crystal, symmetry, case, functional, r2SCAN work of adhesion to Ni(001) [J/m^2], wetting ratio with the nickel (001) surface calculated using the r²SCAN meta-GGA
hexagonal WC, P-6m2, "partner: Ni(001), face: (0 0 1)", r²SCAN, 5.84, 1.14